First-principles data

1. HfZrO4 (Pc), lanthanum–tungsten complex (La_Zr–W_Hf), ordered phase of the alloy, minimum-energy defect configuration at each q: DD-r2SCAN (remark: not checked against measurements) relaxation volume in charge state 0 9.3 Å^3
2. amorphous indium zinc oxide with an atomic In:Zn ratio of 1:1, O atom (bonded to 3 In; 3.02 Å from the defect) at an O vacancy holding one H (charge +1; as H on metal; the missing O was bonded to 1 In and 2 Zn; nearest metals Zn at 1.8 Å, Zn at 1.9 Å, In at 2.4 Å, In at 3.4 Å and Zn at 3.5 Å): r²SCAN (remark: not checked against measurements; a learned potential made the glass; without the cell's charged background, about 0.2 eV higher per unit of positive charge; with the core hole its sign may differ) ΔE_B(O 1s, initial state) with respect to the pristine-film O average -0.24 eV, O 1s binding energy shift without final-state effects, relative to the same atom in the absence of the defect -0.01 eV
3. hydroxylated α-Al2O3(0001) slab bearing 15.3 bridging OH per square nanometer of surface, band of the bend of CH bonded to two C and Ru (the 4th highest in wavenumber of 5 such; 2 modes per cell) at the reacting site after the step O-H* + RuCp2 → O-Ru(C5H5)* + CpH, in-plane cell area of 1.4 nm²: r2SCAN+rVV10 (remark: such values missed their lab check in r2SCAN+rVV10; the product may have lower forms) intensity-weighted mean harmonic frequency 874 cm-1
4. uncovered (110) surface of GeO2 with the rutile structure, ordered monolayer of the carboxylic acid C19H38O2 (R-COOH → RCOO* + H*, R = octadecyl, H* on a surface anion), packing density 3.74 molecules/nm², 2 per supercell: rev-vdW-DF2 (remark: sensitive to the slab's thickness) total number of gauche linkages in the tails 0 per cell, average number of bonds to the surface 1.5 per molecule, mean O_ads–Ge_surf bond length 2.02 angstrom
5. bare (110) facet of InAs, etch step *InCl + Cl2(g) → *InCl-Cl + Cl (on 1 As), where Cl is shared with In (Cl2 splitting its Cl-Cl bond; once the site has reacted with 1 Cl2), surface area of 1.57 nm² per cell: r2SCAN+rVV10 (remark: not checked against measurements; a barrierless path may exist; a higher saddle may lie on the way; a lower path may exist; the saddle covers only a later part of the step; the saddle covers only part of the step) E_b,rev 0.18 eV
6. amorphous indium gallium zinc oxide with an atomic ratio of In:Ga:Zn = 1:4:1, O atom (bonded to 1 In, 1 Ga and 1 Zn; 3.52 Å from the defect) at interstitial H (charge +1; as a hydroxyl; nearest metals Ga at 2.4 Å, In at 2.7 Å, Ga at 3.0 Å, Zn at 3.1 Å and Ga at 3.4 Å): HSE06 on r2SCAN geometries (remark: such values missed their lab check; a learned potential made the glass) ¹⁷O NMR quadrupolar coupling parameter C_Q 5.44 MHz
7. 4H-SiC, platinum interstitial defect (Pt_i), 4H polytype, charge +1, spin 1/2, about C1 symmetry, nucleus: Pt with 3 C at 1.93 to 2.18 Å and 4 Si at 2.14 to 2.53 Å, part of the defect, 1.93 Å from the atom with the most spin: r2SCAN on HSE06 geometries (remark: transition-metal guests' couplings missed their lab check; the orbital term is left out, and may be large; in a test radical the isotropic part was over 25% off the all-electron value) anisotropic ¹⁹⁵Pt hyperfine coupling constant b (A∥ = a + 2b) -79.2 MHz
8. layered hexagonal phase of AlN containing zinc at 4.17% and tin at 4.17% of the cation sites, constrained to stay flat, 0 GPa, Al44Zn2Sn2N48 quasirandom supercell, single configuration: HSE06 on r2SCAN+rVV10 geometries (remark: not checked against measurements) ΔE relative to wurtzite 245.3 meV per formula unit
9. surface decomposition of CH3N(CH2)CH2CH2N(CH3)CH3* to CH3N(CH)CH2CH2N(CH3)CH3* + H* on the Al termination of Ni2Al3(10-11): harmonic transition-state theory on RPBE//rev-vdW-DF2 (remark: the barrier may be too low, as DFT didn't follow the whole path) log₁₀ of the forward rate constant k_f (s⁻¹) at 200 °C 5.0, log₁₀ of the forward rate constant k_f (s⁻¹) at 300 °C 6.6, log₁₀ of the forward rate constant k_f (s⁻¹) at 400 °C 7.8, log10 of the backward rate constant in site⁻¹ s⁻¹ at 300 °C and unit coverages 6.6
10. bare AlN(10-10), Hf atom (in C9H17HfN2; bonded to 2 N and 5 C, and to 2 N of the surface) of reacted HfCp(NMe2)3 (split into C9H17HfN2 (on Al and N) and C2H6N (on Al)), coverage 0.59 per nm²: r2SCAN ΔSCF on r2SCAN+rVV10 geometries (remark: not checked against measurements; other products may be lower; less sure for a transition metal in a compound) initial-state part of the Hf 4f7/2 shift (relative to Hf bonded to 3 N and 5 C in gaseous HfCp(NMe2)3) 2.36 eV
11. initially bare Ge(100), with buckled dimers (p(2×2)), then modified (added O: 3.1 per nm²), recoil ejection of Ge from the surface, kick along the outward normal to the Ge atom, which has 1 Ge-Ge and 3 Ge-O bonds to the surface and is outermost, 1.28 nm² cell at 0 K: r2SCAN molecular dynamics (remark: not checked against measurements; may be off, as the trajectory didn't conserve energy well) estimated outward kinetic energy E_k retained by GeO after ejection by a recoil of 4.322 eV 0.01 eV
12. boron interstitial in amorphous Ta4N, seeded in the largest open-volume sites and relaxed, site-averaged: r²SCAN (remark: a learned potential made the glass) Bader charge of B at the transition state of the easiest hop -1.33 e, atomic volume of B from Bader analysis, saddle point of the easiest hop 12.2 Å^3, magnetic moment on B at the transition state for the lowest-energy-barrier hop 0 Bohr magnetons, distance between B and the closest neighboring atom at the saddle point of the lowest-barrier jump 2.17 angstrom